Task: estimate the PET-OMAD-S (machine-learned potential) result for B_Si (next to 3 Si and 1 Sn) in Si3Ge2Sn (space group P3m1, No. 156) (site fraction 1/12).
Answer: substitution energy E_sub 0.72 eV